Calculated properties

1. m-hafnium(IV) oxide, strontium incorporated on the hafnium sublattice, μ_tot(q = +2) = 2 μB, μ_tot(q = +1) = 1 μB, q = +1 in a metastable atomic configuration: DD-r²SCAN (remark: the host also self-traps holes; from an extrapolated curve; such barriers missed their lab check, and real ones can be far lower) classical thermal barrier for hole capture from the 1D configuration-coordinate model, starting charge state +1 0.03 eV, nonradiative hole capture barrier in the Marcus approximation, charge state +1 before capture 0.04 eV